Calculated properties

r2SCAN+rVV10 predicts that Al4P2BiSb (P-4m2) has a me* of 0.25 mₑ.
BLYP predicts that Cs2PbZn2Te4 (C2/m) (remark: doubtful) has a me* of 0.34 mₑ.